Calculated properties

Calculations on the reaction MoF6 → MoF5* + F* (with one of the surface's O pulled off it and onto the Mo in the product's settled form) on non-crystalline Ta2O5 with 4.7 surface OH groups per square nanometer (1.27 nm² cell) with optB88-vdW//r²SCAN+rVV10 (remark: r2SCAN+rVV10 missed its lab check on barriers; one patch of a glass that a learned potential made; the slab has a lower form) yield a saddle-point energy relative to the isolated reactants of -0.95 eV.
Calculations on the reaction Hf(NMe2)4 → Hf(NMe2)3* + NMe2* (Hf(NMe2)4 = tetrakis(dimethylamido)hafnium) at a full inhibitor layer of butanoic acid (bound by nPrCOOH → C4H7O2* + ½ H2; 6.3 per nm²), less one molecule per cell, on bare ruthenium(0001) (1.57 nm² cell) with optB88-vdW//r²SCAN+rVV10 (remark: not checked against measurements; from a constrained structure, not a true saddle) yield a saddle-point energy relative to the isolated reactants of 4.04 eV, an activation barrier from the adsorbed state of 4.81 eV and a change in transition-state energy due to the inhibitor (inhibited − uninhibited, most favorable site on each) of 6.60 eV.
Calculations on the reaction O-[C4H12NSi]* + Mo(NtBu)2(NMe2)2 → O-Mo(NtBu)2(NMe2)* + [C4H12NSi]NMe2 (Mo(NtBu)2(NMe2)2 = bis(tert-butylimido)bis(dimethylamido)molybdenum) at a full inhibitor layer of bis(dimethylamino)dimethylsilane (bound by SiMe2(NMe2)2 + H* → SiC4H12N* + C2H7N; 1.8 per nm²) on non-crystalline Al2O3 with 7.2 surface OH groups per square nanometer (1.11 nm² cell) with rev-vdW-DF2//r²SCAN+rVV10 (remark: not checked against measurements; a higher saddle may lie on the way; an unconfirmed saddle; one patch of a glass that a learned potential made; the slab has a lower form) yield a saddle-point energy relative to the isolated reactants of 2.91 eV.
Calculations on the reaction [C2H3O2]* + Ru(dmpd)2 → dmpd* + [C2H3O2]Ru(dmpd) (Ru(dmpd)2 = bis(2,4-dimethylpentadienyl)ruthenium) at a full inhibitor layer of acetic acid (bound by AcOH + OH* → C2H3O2* + H2O; 0.7 per nm²) on methylated a-SiO2 representing SiOCH, with surface densities of 2.8 nm⁻² for Si-CH3 and 1.4 nm⁻² for OH (1.45 nm² cell) with rev-vdW-DF2//r²SCAN+rVV10 (remark: not checked against measurements; a higher saddle may lie on the way; a spectator ligand has slipped on or left its metal; from a constrained structure, not a true saddle; one patch of a glass that a learned potential made; the slab may have a lower form) yield a saddle-point energy relative to the isolated reactants of 3.07 eV and an activation barrier from the adsorbed state of 3.64 eV.